{"formula": "Cs4Au2AsSb", "sg": "Amm2", "xc": "PBEsol", "hole effective mass mh* harmonically averaged over directions [m_e]": 0.926}
{"formula": "CO", "sg": "Pnma", "case": "at 0.5 GPa", "xc": "rev-vdW-DF2", "remark": "doubtful", "hole effective mass mh* harmonically averaged over directions [m_e]": 4.429}
{"formula": "C5H7N11O6", "sg": "P-1", "xc": "TM", "remark": "doubtful", "hole effective mass mh* harmonically averaged over directions [m_e]": 5.131}
{"formula": "Li12As2BiP", "sg": "Imm2", "case": "uniaxially strained by -1.2% along [010]", "xc": "PBEsol", "remark": "doubtful", "hole effective mass mh* harmonically averaged over directions [m_e]": 0.393}
{"formula": "α-GeSe", "sg": "Pnma", "xc": "TM", "hole effective mass mh* harmonically averaged over directions [m_e]": 1.260}
{"formula": "Mg4Te2I3Br", "sg": "Cm", "xc": "r²SCAN+D3(BJ)", "hole effective mass mh* harmonically averaged over directions [m_e]": 0.500, "Voigt–Reuss–Hill shear modulus [GPa]": 13.45, "polycrystalline Young's modulus (Hill) [GPa]": 33.67, "polycrystalline Poisson's ratio ν (Hill average)": 0.252}
{"formula": "Pb3CdSe4", "sg": "Amm2", "xc": "r²SCAN+rVV10", "hole effective mass mh* harmonically averaged over directions [m_e]": 0.199}
{"formula": "RbPtO6I", "sg": "P312", "xc": "PBEsol", "remark": "doubtful", "hole effective mass mh* harmonically averaged over directions [m_e]": 6.984}
{"formula": "rhombohedral Se", "sg": "R-3", "xc": "r²SCAN+D3(BJ)", "remark": "doubtful", "hole effective mass mh* harmonically averaged over directions [m_e]": 1.750, "measured": "Se (trigonal, P3121): hole mass = 1.4 m_e (density-of-states)"}
{"formula": "Hf2ZrTiO8", "sg": "Pm", "case": "uniaxially strained by +3% along [001]", "xc": "PBEsol", "hole effective mass mh* harmonically averaged over directions [m_e]": 2.861, "E_strain [meV/atom]": 2.256, "uniaxial stress (tension positive) [GPa]": 1.321}
{"formula": "Al2Se3S2", "sg": "Cm", "case": "same cell size and shape as Ga2Se3S2", "xc": "r2SCAN", "remark": "doubtful", "hole effective mass mh* harmonically averaged over directions [m_e]": 2.873}
{"formula": "SrPbF6", "sg": "R-3", "xc": "GAM", "remark": "doubtful", "hole effective mass mh* harmonically averaged over directions [m_e]": 6.278}
{"formula": "CsHgN3O6", "sg": "R3", "case": "(0001) plane strained biaxially by -3%", "xc": "PBEsol+D3(BJ)", "remark": "doubtful", "hole effective mass mh* harmonically averaged over directions [m_e]": 1.239}
{"formula": "C12H12N2Te2", "sg": "P-1", "case": "at 1.5 GPa", "xc": "rVV10", "hole effective mass mh* harmonically averaged over directions [m_e]": 0.901}
{"formula": "CaAc2O4", "sg": "I4/mmm", "xc": "r2SCAN", "remark": "doubtful", "hole effective mass mh* harmonically averaged over directions [m_e]": 0.955}
{"formula": "brownmillerite Ba2In2O5", "case": "uniaxially strained by -1% along [010]", "xc": "r²SCAN+D3(BJ)", "remark": "doubtful", "hole effective mass mh* harmonically averaged over directions [m_e]": 0.704}